formula & symmetry & functional & calculated band gap with spin-orbit coupling [eV] \\
\hline
Pd3PtIn2Te6 & P-3m1 & hybrid DFT (HSE06) & 0.00 \\
Pd$_{6}$Au$_{5}$Ge & Immm & DFT (r2SCAN) & 0.00 \\
Li4Y3ScS8 & R-3m & hybrid DFT (HSE06) & 2.73 \\
Sc4PTe2S & P2/m & DFT (r2SCAN) & 0.00 \\
LaAu$_{4}$Sn$_{12}$ & Im$\bar{3}$ & DFT (r2SCAN) & 0.00 \\
Ti$_{6}$IrZn & Pm$\bar{3}$ & DFT (r2SCAN) & 0.00 \\
Ni$_{2}$Au$_{8}$Zn & C2/m & DFT (r2SCAN) & 0.00 \\
Ca$_{3}$Mg$_{5}$Si$_{8}$O$_{24}$ & P1 & hybrid DFT (HSE06) & 6.77 \\